{"compound": "Sn2PbZnP3Sb", "space_group": "P1", "system": "ε_biax = -1% in the (100) plane", "method": "LDA", "calculated E_gap [eV]": 0.00}
{"compound": "SiGeO4", "space_group": "P1", "method": "LDA", "calculated E_gap [eV]": 4.34}
{"compound": "Ga2MgSiP4", "space_group": "I-42m", "system": "at the lattice parameters of MgGa2SiAs4", "method": "HSE06", "calculated E_gap [eV]": 1.88}
{"compound": "NbFr2OF5", "space_group": "I4mm", "system": "-4.5% [100] uniaxial strain", "method": "DD-r2SCANH", "calculated E_gap [eV]": 9.15}
{"compound": "rock-salt VC", "space_group": "Fm-3m", "system": "+3.38% shear strain between [110] and [001]", "method": "GW (G0W0 from PBE)", "calculated E_gap [eV]": 0.00, "experimental value": "unstrained VC (NaCl type, Fm-3m): band gap 0 eV (a metal, no gap)"}
{"compound": "Al2RuHf", "space_group": "F-43m", "system": "at the lattice parameters of TiRuAl2", "method": "LDA", "calculated E_gap [eV]": 0.27}
{"compound": "Ti3O", "space_group": "Cmmm", "method": "HSEsol", "calculated E_gap [eV]": 0.00}
{"compound": "strontium hafnium oxide", "space_group": "Cmcm", "system": "at the lattice parameters of SrPtO3", "method": "HSE06", "calculated E_gap [eV]": 4.51, "experimental value": "unstrained SrHfO3 (cubic perovskite, Pm-3m): band gap 6.1 eV"}
{"compound": "wurtzite gallium(III) nitride", "space_group": "P6_3mc", "system": "uniaxial ε_[11-20] = +2.4%, ε_⊥ = 0", "method": "GW (G0W0 from PBEsol)", "remark": "doubtful: the result may have an error that comes from the set-up or the analysis", "calculated E_gap [eV]": 2.80, "experimental value": "unstrained GaN (P63mc): band gap 3.4 eV (bulk)"}
{"compound": "SnCdLi2Br6", "space_group": "R3", "system": "ε_biax = -0.75% in the (10-10) plane", "method": "HSE06", "calculated E_gap [eV]": 3.31}
{"compound": "CoRuVSi3", "space_group": "R3m", "method": "HSE06", "calculated E_gap [eV]": 0.00}
{"compound": "Pd2NiIr3Sc6", "space_group": "Cmmm", "method": "LDA", "calculated E_gap [eV]": 0.00}
{"compound": "InAl7N5As2P", "space_group": "Pm", "method": "GW (G0W0 from HSE06)", "calculated E_gap [eV]": 1.13}
{"compound": "Mo2Si2C", "space_group": "P6_3/mmc", "system": "at the lattice parameters of Mo2Ga2C", "method": "r2SCAN", "calculated E_gap [eV]": 0.00}
{"compound": "Ga3In4Sb3As4", "space_group": "R3m", "method": "GAM", "calculated E_gap [eV]": 0.00}
{"compound": "vanadium(III) oxide chloride", "space_group": "Pmmn", "method": "HSE12", "calculated E_gap [eV]": 3.27, "experimental value": "band gap 2.0 eV (bulk)"}